DFT results

compound  space group  functional  result
Zr5Ge2Bi2  #64  DFT (r2SCAN)  elastic constant (C44) 42.2 GPa; elastic constant (C55) 58.6 GPa; elastic constant (C66) 8.5 GPa
SrZnB2O5  #5  DFT (r2SCAN)  elastic constant (C11) 167 GPa; elastic constant (C12) 36.0 GPa; elastic constant (C13) 56.6 GPa; elastic constant (C22) 160 GPa; elastic constant (C23) 38.0 GPa; elastic constant (C33) 74.1 GPa
La2Zn3Si  Fmmm  DFT (r2SCAN)  elastic constant (C44) 54.5 GPa; elastic constant (C55) 36.5 GPa; elastic constant (C66) 42.3 GPa
CaYMg2  #123  DFT (r2SCAN)  elastic constant (C11) 47.1 GPa; elastic constant (C12) 30.9 GPa; elastic constant (C13) 26.2 GPa; elastic constant (C33) 48.9 GPa; elastic constant (C44) 33.7 GPa; elastic constant (C66) 40.2 GPa
Zr2AgAl2  #127  DFT (r2SCAN)  elastic constant (C11) 186 GPa; elastic constant (C12) 84.4 GPa; elastic constant (C13) 76.6 GPa; elastic constant (C33) 177 GPa; elastic constant (C44) 105 GPa; elastic constant (C66) 75.7 GPa
Na2Mg(SeO4)2·2H2O  #2  DFT (r2SCAN)  elastic constant (C11) 104 GPa; elastic constant (C12) 27.6 GPa; elastic constant (C13) 19.7 GPa; elastic constant (C22) 81.7 GPa; elastic constant (C23) 29.1 GPa; elastic constant (C33) 81.3 GPa
Y2AgAl  P4/mmm  DFT (r2SCAN)  elastic constant (C11) 98.0 GPa; elastic constant (C12) 45.2 GPa; elastic constant (C13) 57.3 GPa; elastic constant (C33) 106 GPa; elastic constant (C44) 48.1 GPa; elastic constant (C66) 47.8 GPa
hexagonal Rb2MnF6  -  r2SCAN+U  elastic constant (C11) 45.3 GPa; elastic constant (C12) 18.4 GPa; elastic constant (C13) 16.7 GPa; elastic constant (C33) 37.6 GPa; elastic constant (C44) 11.9 GPa
C16H20AuN4NaO4S6  #2  r2SCAN+rVV10  elastic constant (C24) -11.9 GPa; elastic constant (C25) -0.6 GPa; elastic constant (C26) 7.0 GPa; elastic constant (C34) -0.1 GPa; elastic constant (C35) -0.3 GPa; elastic constant (C36) -1.3 GPa
YMnNiGe2  I-4m2  DFT (r2SCAN)  elastic constant (C11) 190 GPa; elastic constant (C12) 60.2 GPa; elastic constant (C13) 79.2 GPa; elastic constant (C33) 183 GPa; elastic constant (C44) 58.9 GPa; elastic constant (C66) 52.7 GPa
KCu(CO3)F  #26  DFT (r2SCAN)  elastic constant (C11) 112 GPa; elastic constant (C12) 43.9 GPa; elastic constant (C13) 43.9 GPa; elastic constant (C22) 70.3 GPa; elastic constant (C23) 41.4 GPa; elastic constant (C33) 113 GPa
BaCrN3  #11  DFT (r2SCAN)  elastic constant (C11) 194 GPa; elastic constant (C12) 44.7 GPa; elastic constant (C13) 48.6 GPa; elastic constant (C22) 194 GPa; elastic constant (C23) 47.5 GPa; elastic constant (C33) 139 GPa
Ca2Ni3GaSi4  P-4m2  DFT (r2SCAN)  elastic constant (C11) 198 GPa; elastic constant (C12) 48.0 GPa; elastic constant (C13) 86.2 GPa; elastic constant (C33) 185 GPa; elastic constant (C44) 65.1 GPa; elastic constant (C66) 42.4 GPa
RbCrP2Se3S4  #5  r2SCAN+rVV10  elastic constant (C46) 1.0 GPa
Ti4InC2Te  #187  DFT (r2SCAN)  elastic constant (C11) 281 GPa; elastic constant (C12) 76.1 GPa; elastic constant (C13) 68.5 GPa; elastic constant (C33) 262 GPa; elastic constant (C44) 95.8 GPa
Bi7O5F11  C2  DFT (r2SCAN)  elastic constant (C11) 118 GPa; elastic constant (C12) 42.9 GPa; elastic constant (C13) 43.5 GPa; elastic constant (C22) 85.9 GPa; elastic constant (C23) 38.0 GPa; elastic constant (C33) 147 GPa
HfPt5Zn2  #139  DFT (r2SCAN)  elastic constant (C11) 313 GPa; elastic constant (C12) 167 GPa; elastic constant (C13) 185 GPa; elastic constant (C33) 271 GPa; elastic constant (C44) 108 GPa; elastic constant (C66) 119 GPa
Ti4BTe2  #87  DFT (r2SCAN)  elastic constant (C16) 6.7 GPa
NaYCoWO6  #4  r2SCAN+U  elastic constant (C11) 228 GPa; elastic constant (C12) 104 GPa; elastic constant (C13) 97.9 GPa; elastic constant (C22) 239 GPa; elastic constant (C23) 104 GPa; elastic constant (C33) 223 GPa
Bi2NiPtO6  #146  r2SCAN+U  elastic constant (C15) 5.3 GPa
Mn3Ti(PO4)4  #6  r2SCAN+U  elastic constant (C11) 101 GPa; elastic constant (C12) -5.2 GPa; elastic constant (C13) 32.9 GPa; elastic constant (C22) 163 GPa; elastic constant (C23) -10.9 GPa; elastic constant (C33) 130 GPa
Ba2Pd6ZnAs  #12  DFT (r2SCAN)  elastic constant (C46) -11.7 GPa
In2GeTe6  #15  r2SCAN+rVV10  elastic constant (C11) 60.4 GPa; elastic constant (C12) 18.9 GPa; elastic constant (C13) 13.8 GPa; elastic constant (C22) 26.7 GPa; elastic constant (C23) 9.1 GPa; elastic constant (C33) 16.3 GPa
Sr2ZnAs2  Ibam  r2SCAN+rVV10  elastic constant (C44) 23.8 GPa; elastic constant (C55) 32.0 GPa; elastic constant (C66) 29.4 GPa